According to HSE06 hybrid DFT, Sb on the Ga site (Sb<sub>Ga</sub>) in corundum-type gallia (q = +2) has an on-site spring constant k<sub>min</sub> of antimony in the most compliant direction of 38.9 eV/Å², a middle eigenvalue of the on-site force-constant matrix of Sb of 43.4 eV/Å² and an on-site IFC of Sb (stiffest axis) of 43.4 eV/Å².
At the HSE06 hybrid DFT level, Sb on the Al site (Sb<sub>Al</sub>) in AlN (aluminum nitride) (q = +2) shows an on-site spring constant k<sub>min</sub> of antimony in the most compliant direction of 33.1 eV/Å², a middle eigenvalue of the on-site force-constant matrix of Sb of 37.8 eV/Å² and an on-site IFC of Sb (stiffest axis) of 37.8 eV/Å².
At the DFT (PBEsol) level, Sb on the Al site (Sb<sub>Al</sub>) in zincblende aluminium phosphide (electrically neutral) (remark: from a small supercell, whose images affect the defect strongly; the force constants are rough) shows a Sb self-force constant (same in all directions) of 8.8 eV/Å².